Relaxed structures from a DFT study of interstitial H near the interface of HfO2 on GaN(0001)

They can include metastable forms and reference structures, such as a clean host or a free molecule. Learned potentials proposed many of the starting structures, and made any amorphous part.

A periodic cell (Ga75H5Hf36N75O73, charge +1), relaxed in r2SCAN:
264
Lattice="11.4785 0 0 -0.4415 11.47 0 0.3635 -0.1144 23.3649" pbc="T T T"
N 6.722 0.41 0.079
N 8.945 2.594 0.06
N 5.788 3.354 0.07
N 2.567 3.97 0.13
N 4.907 6.367 0.091
N 1.84 7.017 0.143
N 10.249 7.877 0.08
N 1.002 10.251 0.1
N 0.567 1.57 0.157
N 10.99 4.725 0.176
N 8.01 5.627 0.249
N 7.003 8.629 0.2
N 4.175 9.343 0.199
N 9.331 10.921 0.32
N 3.68 0.959 0.353
Ga 4.389 4.558 0.685
Ga 0.554 8.434 0.666
Ga 8.816 9.075 0.71
Ga 8.483 0.838 0.773
Ga 10.732 2.89 0.776
Ga 7.551 3.779 0.768
Ga 1.269 5.26 0.794
Ga 9.828 6.118 0.791
Ga 3.577 7.601 0.849
Ga 5.845 10.072 0.833
Ga 2.804 10.58 0.753
Ga 5.399 1.611 0.869
Ga 2.249 2.172 0.854
Ga 6.634 6.855 0.928
Ga -0.337 11.373 0.976
N 8.468 0.752 2.745
N 7.588 3.809 2.747
N 4.48 4.569 2.688
N 0.498 8.409 2.676
N 8.883 9.131 2.717
N 5.382 1.532 2.803
N 2.268 2.215 2.796
N 10.67 2.97 2.755
N 1.366 5.31 2.845
N 9.757 6.113 2.751
N 6.665 6.851 2.838
N 3.605 7.621 2.783
N 5.832 9.97 2.792
N 2.732 10.65 2.753
N -0.376 11.41 2.876
Ga 2.766 3.985 3.3
Ga 11.004 4.771 3.309
Ga 1.82 7.182 3.305
Ga 6.716 0.263 3.426
Ga 3.617 0.954 3.4
Ga 8.898 2.517 3.405
Ga 5.816 3.322 3.388
Ga 8.01 5.586 3.424
Ga 4.895 6.328 3.416
Ga 10.22 7.895 3.373
Ga 7.134 8.661 3.406
Ga 4.07 9.416 3.398
Ga 0.981 10.145 3.421
Ga 9.307 10.905 3.407
Ga 0.503 1.736 3.451
N 5.809 3.305 5.346
N 2.748 4.018 5.295
N 11.058 4.801 5.32
Ga 1.392 5.313 5.298
N 1.824 7.144 5.309
N 6.703 0.234 5.37
N 3.602 0.98 5.355
N 0.498 1.759 5.395
N 8.905 2.522 5.373
N 8.016 5.589 5.38
N 4.907 6.348 5.367
N 10.219 7.877 5.351
N 7.133 8.642 5.366
N 4.047 9.394 5.361
N 0.952 10.15 5.379
N 9.326 10.92 5.365
Ga 8.463 0.731 6.016
Ga 5.373 1.505 5.969
Ga 2.273 2.249 5.982
Ga 10.662 3.031 6.04
Ga 7.578 3.799 5.998
Ga 4.487 4.57 5.99
Ga 9.778 6.106 6.016
Ga 6.679 6.868 6.008
Ga 3.589 7.622 6.006
Ga 0.486 8.378 6.024
Ga 8.89 9.146 6.026
Ga 5.81 9.915 6.002
Ga 2.723 10.665 5.998
Ga 11.091 11.43 5.999
H 1.202 5.409 7.242
N 5.378 1.493 7.91
N 2.272 2.273 7.925
N 7.58 3.797 7.949
N 4.475 4.571 7.931
N 2.71 10.672 7.946
N 11.53 -0.013 7.954
N 8.463 0.719 7.969
N 10.665 3.055 8.014
N 9.772 6.096 7.984
N 6.663 6.873 7.97
N 3.564 7.622 7.968
N 0.482 8.377 7.984
N 8.89 9.15 7.986
N 5.799 9.909 7.951
N 1.354 5.34 8.24
Ga 3.615 0.994 8.542
Ga 5.803 3.271 8.539
Ga 6.686 0.214 8.592
Ga 0.524 1.751 8.611
Ga 8.881 2.496 8.592
Ga 2.754 4.013 8.595
Ga 7.985 5.595 8.592
Ga 4.895 6.354 8.61
Ga 7.12 8.662 8.644
Ga 4.044 9.412 8.604
Ga 0.931 10.189 8.576
Ga 11.011 4.828 8.747
Ga 1.825 7.185 8.696
Ga 10.187 7.88 8.667
Ga 9.347 10.926 8.652
N 6.691 0.203 10.536
N 3.632 1.006 10.463
N 5.802 3.258 10.462
N 2.759 4.032 10.518
N 7.967 5.587 10.539
N 0.923 10.196 10.51
N 0.556 1.766 10.581
N 8.884 2.48 10.56
N 4.865 6.356 10.573
N 10.174 7.876 10.625
N 7.106 8.68 10.595
N 4.022 9.415 10.558
N 9.368 10.934 10.616
N 11.079 4.853 10.721
N 1.789 7.128 10.652
Ga 10.657 3.014 11.111
Ga 7.538 3.781 11.06
Ga 2.698 10.717 11.094
Ga 8.429 0.668 11.186
Ga 5.387 1.493 11.164
Ga 2.363 2.257 11.154
Ga 4.524 4.529 11.151
Ga 1.462 5.275 11.182
Ga 6.657 6.897 11.154
Ga 3.567 7.663 11.228
Ga 0.446 8.46 11.161
Ga 11.569 -0.02 11.275
Ga 9.673 6.125 11.339
Ga 5.762 9.945 11.284
Ga 8.864 9.162 11.363
O 7.507 3.671 12.922
H 8.845 9.25 12.912
O 2.492 11.031 12.873
O 5.357 1.291 12.965
O 2.5 2.379 13.037
O 10.584 2.797 12.953
O 4.818 4.232 12.968
O 2.081 5.272 12.975
O 6.396 6.904 12.991
O 0.606 8.639 13.026
O 0.323 0.092 13.142
O 8.294 0.616 13.107
O 9.194 6.239 13.1
O 3.384 7.884 13.103
O 5.626 9.935 13.139
Hf 8.8 2.473 13.927
Hf 1.533 7.056 13.907
Hf 0.693 1.942 14.007
Hf 6.475 5.113 14.098
Hf 3.913 0.836 14.169
Hf 5.137 8.046 14.201
Hf 3.379 4.366 14.378
Hf 1.224 10.208 14.356
O 4.717 6.045 14.633
Hf 6.874 11.09 14.646
O 11.432 5.989 14.678
Hf 9.426 6.202 15.035
O 6.818 9.013 14.975
O 8.908 4.121 15.068
O 1.872 0.816 15.176
O 1.488 3.425 15.208
O 3.081 10.458 15.174
O 10.451 1.862 15.387
O 2.418 5.934 15.443
O 5.558 0.405 15.548
O 7.744 1.71 15.538
O 3.979 2.542 15.464
O 1.451 8.289 15.497
O 7.428 6.351 15.592
O 6.022 4.11 15.78
O 11.321 10.173 15.815
O 8.548 10.733 15.872
O 4.293 8.392 16.129
O 9.694 7.952 16.242
Hf 0.695 4.958 16.33
Hf 10.702 0.19 16.684
Hf 5.998 2.237 16.706
Hf 7.83 8.848 16.657
Hf 9.355 3.15 16.922
O 9.983 5.264 16.855
Hf 4.194 10.407 16.859
Hf 2.516 2.218 17.045
Hf 2.979 7.148 17.017
O 6.243 10.191 17.122
Hf -0.005 8.606 17.194
O 4.645 5.872 17.316
O 2.427 4.354 17.364
Hf 6.673 5.477 17.424
O 0.71 6.601 17.528
O 0.837 1.217 17.562
O 7.524 3.462 17.597
O 11.384 3.622 17.625
O 3.544 0.523 17.714
O 6.888 7.523 17.917
O 2.053 8.917 17.878
O 9.792 1.444 18.055
O 4.419 2.838 18.109
O 10.646 10.221 18.209
O 6.11 0.932 18.352
O 8.21 9.595 18.66
Hf 3.821 4.738 18.799
O 8.425 5.814 18.802
O 4.437 9.845 18.847
Hf 10.403 5.631 18.855
O 3.065 6.732 19.085
O 10.415 7.665 19.124
Hf 11.519 2.273 19.197
Hf 6.39 10.588 19.154
O 2.124 2.74 19.335
O 5.861 4.865 19.252
Hf 4.319 1.153 19.628
O 10.045 3.728 19.628
Hf 7.935 7.604 19.702
Hf 2.862 8.958 19.722
Hf 9.644 10.504 19.957
O 11.4 0.589 20.331
O 2.362 10.758 20.349
O 8.357 0.191 20.429
O 6.454 8.941 20.431
O 5.709 0.068 20.744
O 5.536 2.521 20.695
O 1.339 5.145 20.722
O 1.352 7.926 20.849
O 3.886 4.713 20.959
O 9.039 8.772 21.007
O 10.058 5.91 21.07
O 4.005 7.938 21.127
Hf 6.146 4.426 21.153
O 6.907 6.474 21.163
O 11.172 9.882 21.241
O 2.952 1.511 21.347
O 11.658 2.884 21.293
O 7.922 3.435 21.26
Hf 10.838 7.851 21.282
Hf 2.127 3.363 21.418
Hf 2.63 6.454 21.397
Hf 7.083 1.351 21.497
Hf 1.443 -0.037 21.614
Hf 9.961 3.94 21.65
Hf 5.798 8.033 22.034
H 8.255 5.754 22.624
H 4.011 0.941 22.699
H 9.8 10.808 22.674

A periodic cell (Ga75H5Hf36N75O73, charge +1), relaxed in r2SCAN:
264
Lattice="11.4785 0 0 -0.4415 11.47 0 0.3635 -0.1144 23.3649" pbc="T T T"
N 6.715 0.414 0.077
N 8.945 2.598 0.071
N 5.775 3.37 0.075
N 2.564 3.97 0.104
N 10.977 4.721 0.135
N 4.892 6.372 0.107
N 1.833 7.022 0.123
N 10.248 7.87 0.091
N 0.995 10.249 0.107
N 0.566 1.584 0.171
N 6.994 8.632 0.2
N 4.163 9.342 0.207
N 8.006 5.632 0.259
N 9.324 10.924 0.316
N 3.667 0.972 0.363
Ga 4.367 4.562 0.709
Ga 0.556 8.425 0.684
Ga 8.81 9.076 0.7
Ga 8.478 0.843 0.772
Ga 10.729 2.907 0.8
Ga 7.543 3.783 0.769
Ga 1.259 5.258 0.78
Ga 9.832 6.102 0.806
Ga 5.836 10.075 0.833
Ga 2.799 10.589 0.752
Ga 5.391 1.621 0.865
Ga 2.242 2.196 0.883
Ga 6.627 6.855 0.932
Ga 3.555 7.6 0.869
Ga -0.344 11.382 0.972
N 8.463 0.758 2.744
N 7.571 3.81 2.747
N 4.44 4.568 2.714
N 1.354 5.308 2.749
N 0.509 8.387 2.702
N 8.872 9.135 2.709
N 5.376 1.535 2.8
N 2.265 2.251 2.824
N 10.673 2.998 2.778
N 9.771 6.091 2.766
N 6.662 6.85 2.841
N 3.577 7.614 2.805
N 5.819 9.97 2.794
N 2.729 10.662 2.752
N -0.382 11.413 2.873
Ga 10.207 7.887 3.338
Ga 6.708 0.268 3.419
Ga 3.607 0.974 3.395
Ga 0.5 1.746 3.449
Ga 8.898 2.53 3.396
Ga 5.793 3.33 3.384
Ga 2.694 4.051 3.39
Ga 11.081 4.794 3.393
Ga 8.014 5.581 3.415
Ga 4.885 6.326 3.415
Ga 1.8 7.091 3.367
Ga 7.123 8.661 3.397
Ga 4.053 9.411 3.393
Ga 0.979 10.144 3.395
Ga 9.302 10.91 3.395
N 5.802 3.304 5.345
N 1.808 7.098 5.347
N 10.18 7.872 5.327
N 6.697 0.232 5.367
N 3.598 0.983 5.354
N 0.494 1.757 5.396
N 8.896 2.521 5.367
N 2.703 4.057 5.358
N 11.089 4.812 5.367
N 8.007 5.586 5.375
N 4.907 6.347 5.37
N 7.123 8.644 5.364
N 4.036 9.395 5.364
N 0.943 10.156 5.365
N 9.319 10.922 5.359
Ga 0.453 8.364 5.866
Ga 8.456 0.735 6.005
Ga 5.37 1.507 5.962
Ga 2.273 2.262 5.974
Ga 10.653 3.036 6.021
Ga 7.57 3.796 5.986
Ga 4.473 4.564 5.984
Ga 1.374 5.318 5.995
Ga 9.773 6.089 5.989
Ga 6.676 6.865 5.997
Ga 3.58 7.614 5.987
Ga 8.878 9.152 6.002
Ga 5.8 9.916 5.994
Ga 2.717 10.674 5.983
Ga 11.085 11.437 5.982
H 1.579 8.695 7.618
N 11.511 0.01 7.946
N 5.385 1.491 7.906
N 2.278 2.253 7.925
N 7.59 3.799 7.942
N 4.49 4.567 7.932
N 0.631 8.414 7.916
N 2.702 10.664 7.947
N 8.459 0.719 7.963
N 10.66 3.051 8
N 1.379 5.292 7.974
N 9.801 6.113 7.965
N 6.686 6.874 7.964
N 3.567 7.611 7.968
N 8.915 9.158 7.973
N 5.8 9.904 7.95
Ga 3.628 0.999 8.538
Ga 5.811 3.271 8.534
Ga 6.686 0.213 8.589
Ga 0.523 1.776 8.601
Ga 8.886 2.499 8.585
Ga 2.743 4.017 8.555
Ga 8.003 5.587 8.582
Ga 4.921 6.344 8.598
Ga 7.121 8.66 8.638
Ga 4.047 9.401 8.611
Ga 0.919 10.323 8.64
Ga 11.094 4.831 8.651
Ga 1.878 6.985 8.693
Ga 10.119 7.858 8.677
Ga 9.339 10.942 8.652
N 6.698 0.197 10.534
N 3.644 1 10.46
N 5.817 3.252 10.458
N 2.769 4.027 10.491
N 7.991 5.585 10.53
N 0.932 10.205 10.532
N 0.563 1.76 10.573
N 8.892 2.476 10.553
N 4.887 6.349 10.564
N 1.804 7.096 10.625
N 10.209 7.879 10.593
N 7.127 8.675 10.589
N 4.031 9.407 10.559
N 9.375 10.933 10.613
N 11.108 4.85 10.659
Ga 2.372 2.255 11.143
Ga 10.667 3.02 11.088
Ga 7.551 3.779 11.056
Ga 4.532 4.521 11.138
Ga 0.483 8.447 11.141
Ga 2.723 10.717 11.106
Ga 8.433 0.669 11.186
Ga 5.397 1.492 11.166
Ga 1.471 5.246 11.182
Ga 6.678 6.889 11.155
Ga 3.584 7.647 11.219
Ga 11.565 -0.011 11.293
Ga 9.708 6.107 11.313
Ga 5.775 9.938 11.284
Ga 8.881 9.163 11.356
O 10.595 2.8 12.934
O 7.52 3.67 12.917
H 8.894 9.217 12.903
O 2.494 11.028 12.875
O 5.359 1.28 12.964
O 2.502 2.379 13.026
O 4.817 4.221 12.957
O 2.08 5.258 12.969
O 6.419 6.891 12.988
O 0.626 8.624 13
O 0.318 0.086 13.148
O 8.303 0.607 13.103
O 9.257 6.25 13.075
O 3.394 7.866 13.088
O 5.635 9.921 13.134
Hf 8.814 2.467 13.922
Hf 1.54 7.044 13.906
Hf 0.698 1.943 14.006
Hf 6.472 5.097 14.1
Hf 3.917 0.831 14.177
Hf 5.149 8.036 14.197
Hf 3.381 4.351 14.373
Hf 1.228 10.199 14.357
O 4.723 6.035 14.622
O 11.445 5.979 14.681
Hf 6.883 11.087 14.654
Hf 9.437 6.194 15.023
O 6.828 9.005 14.973
O 8.924 4.115 15.059
O 1.875 0.807 15.164
O 1.495 3.419 15.206
O 3.083 10.451 15.173
O 10.457 1.857 15.377
O 2.429 5.924 15.437
O 5.562 0.397 15.549
O 7.749 1.702 15.526
O 3.979 2.536 15.463
O 1.454 8.284 15.483
O 7.438 6.334 15.58
O 6.026 4.097 15.779
O 11.326 10.164 15.812
O 8.553 10.727 15.871
O 4.3 8.383 16.116
O 9.7 7.942 16.233
Hf 0.704 4.952 16.335
Hf 10.71 0.183 16.684
Hf 6.006 2.226 16.713
Hf 7.837 8.839 16.66
Hf 9.368 3.147 16.919
O 9.994 5.261 16.852
Hf 4.196 10.394 16.86
Hf 2.989 7.137 17.014
Hf 2.52 2.215 17.056
O 6.246 10.181 17.119
Hf -0.001 8.596 17.197
O 4.657 5.865 17.311
O 2.436 4.353 17.367
Hf 6.682 5.468 17.426
O 0.727 6.6 17.52
O 0.842 1.202 17.555
O 7.535 3.454 17.591
O 11.395 3.606 17.615
O 3.552 0.517 17.71
O 6.893 7.512 17.912
O 2.063 8.914 17.864
O 9.797 1.44 18.047
O 4.43 2.833 18.107
O 10.643 10.214 18.204
O 6.119 0.923 18.352
O 8.208 9.582 18.662
Hf 3.833 4.736 18.802
O 8.429 5.81 18.802
O 4.438 9.831 18.844
Hf 10.405 5.63 18.86
O 3.077 6.73 19.075
O 10.433 7.664 19.117
Hf 11.525 2.264 19.197
Hf 6.389 10.575 19.156
O 2.137 2.712 19.32
O 5.872 4.856 19.253
Hf 4.318 1.149 19.63
O 10.057 3.724 19.625
Hf 7.924 7.593 19.713
Hf 2.858 8.946 19.718
Hf 9.646 10.488 19.956
O 11.4 0.575 20.325
O 2.356 10.744 20.348
O 8.359 0.175 20.429
O 6.448 8.928 20.436
O 5.708 0.058 20.74
O 5.538 2.511 20.695
O 1.353 5.127 20.706
O 1.35 7.909 20.834
O 3.896 4.708 20.955
O 9.041 8.754 21.005
O 10.059 5.906 21.062
O 3.999 7.934 21.125
Hf 6.15 4.414 21.165
O 6.898 6.464 21.172
O 11.172 9.871 21.243
O 2.955 1.498 21.341
O 11.668 2.868 21.284
O 7.925 3.422 21.266
Hf 10.843 7.84 21.293
Hf 2.135 3.354 21.425
Hf 2.631 6.446 21.402
Hf 7.085 1.339 21.493
Hf 1.443 -0.045 21.616
Hf 9.977 3.93 21.658
Hf 5.784 8.026 22.047
H 8.263 5.756 22.633
H 3.985 0.964 22.71
H 9.792 10.818 22.669

A periodic cell (Ga75H5Hf36N75O73, charge -1), relaxed in r2SCAN:
264
Lattice="11.4785 0 0 -0.4415 11.47 0 0.3635 -0.1144 23.3649" pbc="T T T"
N 6.714 0.415 0.082
N 8.944 2.596 0.069
N 5.782 3.358 0.059
N 2.564 3.964 0.089
N 10.974 4.719 0.122
N 4.899 6.366 0.078
N 1.828 7.022 0.107
N 10.241 7.868 0.083
N 0.995 10.252 0.095
N 0.558 1.578 0.157
N 6.997 8.637 0.187
N 4.164 9.34 0.191
N 8.017 5.625 0.252
N 9.322 10.923 0.321
N 3.673 0.961 0.356
Ga 4.373 4.554 0.705
Ga 0.548 8.43 0.687
Ga 8.81 9.076 0.722
Ga 8.477 0.842 0.787
Ga 10.729 2.909 0.813
Ga 7.543 3.78 0.782
Ga 1.258 5.256 0.78
Ga 9.839 6.101 0.825
Ga 5.832 10.071 0.845
Ga 2.798 10.581 0.769
Ga 5.391 1.617 0.881
Ga 2.241 2.18 0.87
Ga 6.639 6.855 0.918
Ga 3.554 7.594 0.862
Ga -0.343 11.379 0.981
N 4.444 4.564 2.686
N 1.359 5.31 2.728
N 0.496 8.402 2.67
N 8.876 9.135 2.716
N 8.462 0.762 2.752
N 5.374 1.538 2.808
N 2.261 2.227 2.794
N 10.676 3.005 2.782
N 7.569 3.811 2.751
N 9.787 6.094 2.775
N 6.683 6.854 2.813
N 3.577 7.606 2.78
N 5.815 9.968 2.796
N 2.729 10.647 2.756
N -0.382 11.411 2.874
Ga 6.703 0.266 3.437
Ga 3.603 0.963 3.408
Ga 8.9 2.537 3.416
Ga 5.784 3.338 3.417
Ga 2.693 4.034 3.368
Ga 11.105 4.803 3.434
Ga 8.026 5.585 3.428
Ga 4.901 6.327 3.396
Ga 1.783 7.109 3.362
Ga 10.22 7.893 3.38
Ga 7.126 8.66 3.409
Ga 4.047 9.389 3.427
Ga 0.975 10.133 3.424
Ga 9.303 10.91 3.413
Ga 0.5 1.744 3.46
N 2.693 3.974 5.286
N 4.987 6.362 5.306
N 1.745 7.171 5.279
N 6.692 0.234 5.377
N 3.602 0.956 5.358
N 0.481 1.752 5.399
N 8.898 2.533 5.378
N 5.779 3.328 5.367
N 11.14 4.828 5.393
N 8.038 5.587 5.378
N 10.194 7.891 5.35
N 7.132 8.657 5.365
N 4.032 9.35 5.38
N 0.94 10.173 5.378
N 9.316 10.928 5.367
Ga 8.454 0.741 6.014
Ga 5.361 1.523 5.97
Ga 2.271 2.24 5.967
Ga 10.67 3.062 6.034
Ga 7.556 3.808 5.996
Ga 4.393 4.64 6.019
Ga 1.504 5.366 6.041
Ga 9.808 6.096 6.011
Ga 6.698 6.869 5.992
Ga 3.545 7.499 6.033
Ga 0.473 8.393 6.001
Ga 8.881 9.152 6.024
Ga 5.783 9.903 6.002
Ga 2.726 10.639 5.999
Ga 11.083 11.439 6
H 3.114 5.845 6.67
N 5.383 1.485 7.917
N 2.275 2.275 7.924
N 11.531 -0.017 7.958
N 8.463 0.721 7.972
N 10.661 3.041 8.015
N 7.588 3.794 7.955
N 4.517 4.539 7.986
N 1.325 5.32 8.048
N 9.76 6.103 7.983
N 6.664 6.873 7.966
N 3.58 7.673 8.026
N 0.48 8.38 7.975
N 8.886 9.155 7.987
N 5.802 9.914 7.957
N 2.709 10.684 7.953
Ga 3.612 1.008 8.536
Ga 5.816 3.258 8.549
Ga 6.688 0.213 8.586
Ga 0.531 1.754 8.595
Ga 8.89 2.5 8.584
Ga 2.724 4.062 8.55
Ga 7.987 5.595 8.583
Ga 4.887 6.353 8.597
Ga 1.817 7.112 8.615
Ga 10.191 7.878 8.647
Ga 7.116 8.657 8.635
Ga 4.043 9.43 8.615
Ga 0.937 10.178 8.564
Ga 9.348 10.926 8.643
Ga 11.063 4.841 8.662
N 6.696 0.201 10.54
N 3.637 1.011 10.468
N 5.817 3.245 10.482
N 2.757 4.036 10.5
N 7.967 5.587 10.543
N 0.927 10.197 10.507
N 0.56 1.765 10.581
N 8.888 2.48 10.565
N 4.872 6.356 10.579
N 1.786 7.121 10.619
N 10.175 7.88 10.616
N 7.108 8.679 10.597
N 4.027 9.43 10.579
N 9.371 10.933 10.614
N 11.081 4.856 10.687
Ga 2.365 2.27 11.133
Ga 10.665 3.026 11.086
Ga 7.546 3.782 11.06
Ga 4.524 4.525 11.121
Ga 1.455 5.278 11.138
Ga 6.657 6.895 11.148
Ga 0.456 8.45 11.13
Ga 2.698 10.724 11.09
Ga 8.436 0.669 11.175
Ga 5.391 1.488 11.17
Ga 3.559 7.662 11.193
Ga 11.572 -0.021 11.259
Ga 9.686 6.121 11.313
Ga 5.767 9.944 11.28
Ga 8.868 9.159 11.353
O 10.588 2.797 12.941
O 7.511 3.677 12.934
H 8.843 9.251 12.905
O 2.49 11.035 12.875
O 5.364 1.278 12.977
O 2.506 2.389 13.035
O 4.809 4.227 12.956
O 2.062 5.264 12.959
O 6.406 6.908 12.997
O 0.611 8.636 13.01
O 0.322 0.084 13.137
O 8.3 0.61 13.105
O 9.223 6.24 13.089
O 3.381 7.878 13.091
O 5.635 9.936 13.145
Hf 8.807 2.469 13.913
Hf 1.532 7.05 13.885
Hf 0.693 1.934 13.989
Hf 6.445 5.11 14.089
Hf 3.91 0.835 14.172
Hf 5.133 8.044 14.187
Hf 3.349 4.351 14.342
Hf 1.223 10.2 14.344
O 4.702 6.04 14.621
Hf 6.871 11.088 14.633
O 11.434 5.989 14.683
Hf 9.426 6.189 15.022
O 6.813 9.008 14.984
O 8.957 4.105 15.067
O 1.866 0.811 15.168
O 1.481 3.417 15.207
O 3.078 10.455 15.175
O 10.456 1.842 15.376
O 2.413 5.921 15.43
O 7.743 1.709 15.525
O 3.974 2.542 15.463
O 1.454 8.279 15.483
O 5.559 0.399 15.552
O 7.431 6.325 15.583
O 6.034 4.102 15.78
O 11.321 10.161 15.807
O 8.544 10.732 15.87
O 4.295 8.39 16.121
O 9.69 7.947 16.235
Hf 0.693 4.956 16.329
Hf 10.711 0.184 16.677
Hf 6.002 2.233 16.701
Hf 7.832 8.856 16.66
Hf 9.367 3.143 16.917
O 9.988 5.263 16.867
Hf 4.191 10.402 16.86
Hf 2.51 2.224 17.049
Hf 2.98 7.141 16.998
O 6.236 10.184 17.134
Hf -0.009 8.596 17.19
O 4.656 5.868 17.305
O 2.424 4.362 17.371
Hf 6.681 5.468 17.425
O 0.714 6.601 17.523
O 0.842 1.194 17.558
O 7.536 3.457 17.594
O 11.395 3.591 17.6
O 3.549 0.529 17.706
O 6.895 7.517 17.908
O 2.054 8.919 17.86
O 9.796 1.433 18.049
O 4.427 2.846 18.101
O 10.639 10.211 18.204
O 6.114 0.935 18.351
O 8.2 9.598 18.665
Hf 3.828 4.749 18.798
O 8.422 5.811 18.812
O 4.426 9.849 18.85
Hf 10.4 5.637 18.866
O 3.074 6.741 19.058
O 10.412 7.669 19.116
Hf 11.527 2.264 19.195
Hf 6.38 10.588 19.166
O 2.14 2.7 19.311
O 5.867 4.868 19.255
Hf 4.316 1.172 19.622
O 10.064 3.727 19.624
Hf 7.921 7.602 19.708
Hf 2.849 8.948 19.713
Hf 9.64 10.499 19.956
O 11.391 0.582 20.327
O 8.351 0.187 20.439
O 6.438 8.933 20.432
O 2.341 10.739 20.353
O 5.701 0.078 20.744
O 5.535 2.528 20.69
O 1.364 5.123 20.682
O 1.338 7.906 20.823
O 3.896 4.717 20.951
O 9.034 8.765 21.003
O 10.067 5.909 21.063
O 3.994 7.932 21.113
Hf 6.15 4.433 21.171
O 6.905 6.474 21.164
O 11.165 9.879 21.241
O 2.954 1.501 21.336
O 11.673 2.874 21.279
O 7.925 3.436 21.261
Hf 10.832 7.849 21.301
Hf 2.14 3.357 21.427
Hf 2.625 6.451 21.401
Hf 7.077 1.359 21.509
Hf 1.439 -0.041 21.627
Hf 9.983 3.932 21.668
Hf 5.779 8.034 22.054
H 8.285 5.748 22.624
H 4.008 0.939 22.702
H 9.784 10.815 22.674
